First-principles data

Crystal	System	Functional	Shortest distance from Ta to another atom [Å]
M'-YTaO<sub>4</sub>	starting from a monoclinic Pc cell	GGA-PBEsol	1.876